DFT results

compound, symmetry, system, method, remark, result
Lu₂Os, I4/mmm, helium interstitial, r²SCAN, -, binding energy Eb of one inserted He atom -1.40 eV; lattice volume expansion due to a single helium interstitial 6.6 Å³; change in total magnetic moment of the cell on adding one He atom 0.00 μB
NaY₂Al₇C₇, P6̄m2, helium interstitial, r²SCAN, -, binding energy Eb of one inserted He atom -0.85 eV; lattice volume expansion due to a single helium interstitial 4.6 Å³; change in total magnetic moment of the cell on adding one He atom 0.00 μB
Lu6Os6Ga16Si, R3m, interstitial He, r²SCAN, -, binding energy Eb of one inserted He atom -0.50 eV; lattice volume expansion due to a single helium interstitial 2.9 Å³; change in total magnetic moment of the cell on adding one He atom 0.00 μB
Ti₄P₃, I4̄3d, helium interstitial, r²SCAN, -, binding energy Eb of one inserted He atom -3.43 eV; lattice volume expansion due to a single helium interstitial 8.7 Å³; change in total magnetic moment of the cell on adding one He atom 0.00 μB
Ta₇C₈, Fm3̄m, helium interstitial, r²SCAN, in a cell of 15 atoms, binding energy Eb of one inserted He atom -0.94 eV; lattice volume expansion due to a single helium interstitial 1.6 Å³
Na₂Zr₇N₁₀, C2/m, helium interstitial, r²SCAN, in a cell of 38 atoms, binding energy Eb of one inserted He atom -0.15 eV; lattice volume expansion due to a single helium interstitial 1.2 Å³
Zr₅Ge₄, P4₁2₁2, helium interstitial, r²SCAN, -, binding energy Eb of one inserted He atom -2.22 eV; lattice volume expansion due to a single helium interstitial 4.9 Å³; change in total magnetic moment of the cell on adding one He atom 0.00 μB
Zr₃TiO, Pm3̄m, helium interstitial, r²SCAN, -, binding energy Eb of one inserted He atom -2.56 eV; lattice volume expansion due to a single helium interstitial 5.4 Å³; change in total magnetic moment of the cell on adding one He atom 0.00 μB
Sc2Hf3N6, C2/m, interstitial He, r²SCAN, -, binding energy Eb of one inserted He atom -0.66 eV; lattice volume expansion due to a single helium interstitial 1.7 Å³; change in total magnetic moment of the cell on adding one He atom 0.00 μB
Sc₆Hf₄C₈Bi, P2/m, helium interstitial, r²SCAN, -, binding energy Eb of one inserted He atom -0.35 eV; lattice volume expansion due to a single helium interstitial 2.4 Å³; change in total magnetic moment of the cell on adding one He atom 0.00 μB
Nb₃SeS₃, P2₁/m, helium interstitial, r2SCAN+rVV10, -, binding energy Eb of one inserted He atom 0.01 eV; lattice volume expansion due to a single helium interstitial 1.2 Å³; change in total magnetic moment of the cell on adding one He atom 0.00 μB
Zr₃Pt₄, R3̄, helium interstitial, r²SCAN, in a cell of 14 atoms, binding energy Eb of one inserted He atom -2.45 eV; lattice volume expansion due to a single helium interstitial 7.2 Å³
Ti₆Rh₃Pd₄GeAs₆, R3, helium interstitial, r²SCAN, -, binding energy Eb of one inserted He atom -0.70 eV; lattice volume expansion due to a single helium interstitial 3.5 Å³; change in total magnetic moment of the cell on adding one He atom 0.00 μB
Ta₅C₄Sb₂, R3̄m, helium interstitial, r²SCAN, -, binding energy Eb of one inserted He atom -0.65 eV; lattice volume expansion due to a single helium interstitial 109.3 Å³; change in total magnetic moment of the cell on adding one He atom 0.00 μB
NaTi5O3, P-3m1, interstitial He, r²SCAN, -, binding energy Eb of one inserted He atom -1.19 eV; lattice volume expansion due to a single helium interstitial 6.3 Å³; change in total magnetic moment of the cell on adding one He atom 0.00 μB
α-silver aluminate, -, helium interstitial, r²SCAN, in a cell of 16 atoms, binding energy Eb of one inserted He atom -2.30 eV; lattice volume expansion due to a single helium interstitial 6.0 Å³
magnesium tantalate (MgTa₂O₆), Pbcn, helium interstitial, r²SCAN, in a cell of 36 atoms, binding energy Eb of one inserted He atom -1.40 eV; lattice volume expansion due to a single helium interstitial 4.9 Å³
Sc₂InN, P6₃/mmc, helium interstitial, r²SCAN, -, binding energy Eb of one inserted He atom -2.05 eV; lattice volume expansion due to a single helium interstitial 5.2 Å³; change in total magnetic moment of the cell on adding one He atom 0.00 μB
Ca₂Zr₅N₈, C2/m, helium interstitial, r²SCAN, in a cell of 30 atoms, binding energy Eb of one inserted He atom -0.40 eV; lattice volume expansion due to a single helium interstitial 1.3 Å³
Zr₉S₂, I4₁/amd, helium interstitial, r²SCAN, -, binding energy Eb of one inserted He atom -1.86 eV; lattice volume expansion due to a single helium interstitial 4.3 Å³; change in total magnetic moment of the cell on adding one He atom 0.00 μB
disilicon dinitride oxide (Si₂ON₂), Imm2, helium interstitial, r²SCAN, -, binding energy Eb of one inserted He atom -0.31 eV; lattice volume expansion due to a single helium interstitial 4.6 Å³; change in total magnetic moment of the cell on adding one He atom 0.00 μB
Y3Pa3Hf2O16, C222, interstitial He, r²SCAN, in a cell of 24 atoms, binding energy Eb of one inserted He atom -0.89 eV; lattice volume expansion due to a single helium interstitial 2.4 Å³
Zr2AlN, P63/mmc, interstitial He, r²SCAN, -, binding energy Eb of one inserted He atom -2.08 eV; lattice volume expansion due to a single helium interstitial 5.4 Å³; change in total magnetic moment of the cell on adding one He atom 0.00 μB
Ba₂Zr₅N₈, Cm, helium interstitial, r²SCAN, in a cell of 30 atoms, binding energy Eb of one inserted He atom -0.22 eV; lattice volume expansion due to a single helium interstitial 1.7 Å³